Computed values

hybrid DFT (HSE06) gives the orthorhombic InP₄N₇(010) surface in No. 31 (top layer In (out of InP₂), then 2 N, 2 P (out of InP₂) and 3 N, from the bulk band edges) a conduction band minimum below the vacuum level of 1.92 eV.

hybrid DFT (HSE06) predicts that the (001) surface of Na2NbO2(AsO4) in C2/c (ending in half a plane of Na over O, from the bulk band edges) has a conduction band minimum below the vacuum level of 3.15 eV.